gamma-molybdenum monocarbide (space group P-6m2, hexagonal), +3.6% shear deformation between [0001] and [11-20]
functional: HSE06
computed E<sub>g</sub>: 0.00 eV
lab value: unstrained MoC (NaCl type, Fm-3m): band gap 0 eV (a metal, no gap)

Fe-Ir-In compound FeIr<sub>4</sub>In<sub>3</sub> (space group P4/mmm, tetragonal), under biaxial strain of +2.4% in the (001) plane, other dimensions fixed
functional: r²SCAN
computed E<sub>g</sub>: 0.00 eV